Calculated properties

MACE-MPA-0+D3(BJ) (machine-learned potential) run on CdZnTe2 (space group P-4m2) finished: lowest optical phonon at the zone centre (negative if imaginary) = 34.78 cm⁻¹